r²SCAN gives Hf2Ti2O (space group P4/mmm) (+1% uniaxial strain along [110]) (remark: doubtful; without LO-TO splitting) a highest optical phonon frequency at Γ of 479 1/cm. GFN1-xTB (tight binding) gives Ga3AlPAs3 (space group Amm2) (+1.5% biaxial strain in the (001) plane, other dimensions held) (remark: without LO-TO splitting) a highest optical phonon frequency at Γ of 310 1/cm. PBEsol gives AcZn2VN4 (space group I-42m) (+1% uniaxial strain along [001]) (remark: without LO-TO splitting) a highest optical phonon frequency at Γ of 779 1/cm. PET-MAD-S 1.6 (machine-learned potential) predicts that Au2ZnGeS4 (space group I-42m) (on the lattice of Ag2ZnGeS4) (remark: without LO-TO splitting) has a highest optical phonon frequency at Γ of 322 1/cm.